First-principles data

With DFT (PBEsol), we obtain for one added atom of iridium in CoSi2 [Fm-3m] (on a Co site, having kicked out the Co atom) (remark: not checked against measurements) an E_f − E_f,min for Ir sites, Co-rich limit bounded by zero native defect formation energy of 0.07 eV, an E_f − E_f,min for Ir sites, Si-rich limit bounded by zero native defect formation energy of 0.92 eV and an E_f − E_f,min for Ir sites at mid-range chemical potentials of 0.49 eV.